Calculated properties

crystal, symmetry, system, theory, remark, result
trigonal HfTaNb, "P3m1, no. 156", "titanium replacing niobium (Ti_{Nb}), 1 in 9", r2SCAN+D3(BJ)-ATM+SOC, -, "near-Fermi-level density of states (DOS, window half-width ≈ 0.4 eV) 1.198 states/eV per atom"
tetragonal RhAl8(1 0 0) surface, "I4/mmm, no. 139", 4.2 Å film, WC, doubtful: it includes the strain energy of another functional's geometry, surface energy γ 1.29 J/m²
cubic Ca3YAu4, "Im-3m, no. 229", "neutral interstitial oxygen atom (O_{i}), 32-atom cell, from the pure elements", r2SCAN, -, defect formation energy -3.52 eV
tetragonal Ag2InBS4, "I-4, no. 82", -, SevenNet-l3i5 (machine-learned potential), without LO-TO splitting, ω_max(Γ) 556 1/cm
monoclinic MgZn3Si2O8, "C2, no. 5", "neutral oxygen vacancy (V_{O}) (site 1 of 4), 28-atom cell", HSE06, -, calculated largest gap near EF 4.179 eV; calculated electronic gap between occupied and empty levels 4.179 eV
orthorhombic RbKAuP, "Ama2, no. 40", "neutral interstitial hydrogen atom (H_{i}), 32-atom cell", PBEsol, -, calculated largest gap near EF 0.804 eV; calculated electronic gap between occupied and empty levels 0.000 eV
hexagonal VNiP, "P-62m, no. 189", "selenium replacing phosphorus (Se_{P}) (3-fold site), 1 in 9", AM05, -, "near-Fermi-level density of states (DOS, window half-width ≈ 0.4 eV) 0.957 states/eV per atom"
ZrMo2O8, C2/c, -, SCAN, -, calculated Eg 3.28 eV
trigonal Mg2Zn4SSe5, "P3m1, no. 156", -, LDA, -, calculated largest gap near EF 1.361 eV; calculated electronic gap between occupied and empty levels 1.361 eV
La2RhSi3, P6/mmm, "neutral Si-on-Rh antisite, 24-atom cell", HSE06, -, "near-Fermi-level density of states (DOS, window half-width ≈ 0.4 eV) 0.346 states/eV per atom"
La6NiSn2, Fm-3m, "(111) surface, 17.6 Å film", HSE06, -, "near-Fermi-level density of states (DOS, window half-width ≈ 0.2 eV) 0.895 states/eV per atom"
hexagonal La6RhTe2, "P-62m, no. 189", -, LDA, -, "near-Fermi-level density of states (DOS, window half-width ≈ 0.4 eV) 1.066 states/eV per atom"